| crystal | space group | functional | remark | ΔH_mix from the Fm-3m end members Au and Ag [meV per atom] |
|---|---|---|---|---|
| tetragonal AgAu | P4/mmm | r²SCAN | doubtful: it includes the strain energy of another functional's geometry | -83.77 |
| L12 AgAu3 | Pm-3m | PET-OMat-S (machine-learned potential) | - | -57.42 |